Simulation summary

crystal	symmetry	system	method	remark	substitution energy [eV]
Y2PtSi3	P6/mmm	Co substituting for Pt, 1 in 4	HSE06 hybrid DFT	doubtful: it includes the strain energy of another functional's geometry	2.26
Ge3N4	P31c	Be substituting for Ge (site 2 of 2), 1 in 12	WC	doubtful: it includes the strain energy of another functional's geometry	1.52
In2Ga2As3Sb	Fmm2	Sn substituting for Sb, 1 in 4	GGA-PBEsol	-	0.82
CuMn2Ge2	P2/c	As substituting for Ge (6-fold site), 1 in 12	MACE-MPA-0 (machine-learned potential)	-	0.02
Sc3Zn8Al	R3m	silicon substitutional on aluminum (SiAl), substituted fraction x = 1/4	HSE06 hybrid DFT	doubtful	0.49
BeO	P42/mnm	Br substituting for O, 1 in 32	r2SCAN meta-GGA	-	12.16
C15 NbCo2	-	magnesium substitutional on niobium (MgNb), substituted fraction x = 1/8	GGA-PBEsol	doubtful: the cells may be in different spin or electronic states, so their differences needn't come from the stated change	0.62
HgGa4P4Se	Cm	Sn substituting for P (site 1 of 4), 1 in 12	SG4	-	1.53